According to PBE0-D3(BJ)//ωB97X-D3(BJ), the gas-phase protolysis AlH2(CH3) + H2 → AlH3 + CH4 (remark: the same calculation in ωB97M-V missed its lab check on activation energies) has an enthalpy of activation at 298 K (singlet pathway, from separated reactants) of 91.1 kJ mol⁻¹.
According to r2SCAN meta-GGA, Bi at the Σ13 (510)[001] symmetric tilt grain boundary in bcc Mo (one solute atom per 0.76 nm²) (remark: this method missed its lab check) has an energy change on moving the solute from a substitutional site in bulk Mo to the most stable segregation site of -1.93 eV.
According to RPBE, Mo diffusion along the coincidence interface of Ru(0001) with Ta-terminated WC-type TaN(0001) (matched at 16:13 surface cells, rotated by 13.9°, TaN strained by 2.2% and 2.2%) (remark: the same calculation in r2SCAN missed its lab check; an idealized interface; metastable, as the host can rebuild around the defect) has a segregation energy referenced to the solute's lowest-energy site in bulk Ru (negative values favor segregation) of -0.11 eV.
At the r2SCAN meta-GGA level, F-43m AlP containing 7.6×10²⁰ cm⁻³ of Zn_Al defects (3.12% of Al sites) (periodic array of neutral dopants, at the undoped r2SCAN lattice, no spin-orbit coupling) (remark: not checked against measurements) shows a dopant-induced energy shift of the lowest-lying state split from the valence-band edge of -0.451 eV, a share of the valence-band-edge spectral weight in the lowest split level of 9 %, a doping-induced shift of the second-lowest sublevel of the split valence band edge of 0.124 eV and a spectral weight in the next-to-lowest level arising from valence band edge splitting of 90 %.
According to HSE06 hybrid DFT, the silicon-vacancy pair (Si_Ga–V_In) in monoclinic GaInO4Zn [#10] (with its cations ordered, on the In site with 6 O neighbours at a mean 2.19 Å, net spin 2 μB at charge +2 and 1 μB at charge +1) (remark: the same atoms are lower as another defect; from an extrapolated curve; such values missed their lab check) has a structural relaxation energy of the q = +2 state from the atomic positions of the q = +1 state of 1.04 eV and a dimensionless Huang–Rhys coupling constant S for the defect relaxing in charge state +2 from its charge +1 geometry of 33.
According to DFT (PBEsol), F diffusion along the coincidence interface of Rh(111) with Al-terminated α-Al2O3(0001) (matched at 3:1 surface cells, rotated by 30°, Al2O3 strained by -2.2% and -2.2%) (remark: the same calculation in r2SCAN missed its lab check; an idealized interface; some host atoms leave their sites in the lowest form; the cell's two interfaces act on each other across the thin layer) has a segregation energy referenced to the solute's lowest-energy site in bulk Rh (negative values favor segregation) of -2.52 eV.
At the harmonic transition-state theory on RPBE//rev-vdW-DF2 level, the reaction SiHC(CH3)(NCH3)2* → Me-amd* + SiH* on Ni(111) (Me-amd: N,N'-dimethylacetamidinate) shows a log10(k1/s⁻¹), forward step, T = 200 °C of 12.6, a log10(k1/s⁻¹), forward step, T = 300 °C of 12.7, a log10(k1/s⁻¹), forward step, T = 400 °C of 12.7 and a log10(k_rev/s⁻¹) at 300 °C, per site at unit coverages of -3.9.
At the r2SCAN on a learned potential's geometries level, one hydrogen atom introduced into the amorphous W64B20N16 structure (mean over cells) (remark: a learned potential made the glass; too high, as those sites weren't relaxed in DFT) shows a median energy of its other sites above the most stable of 0.92 eV.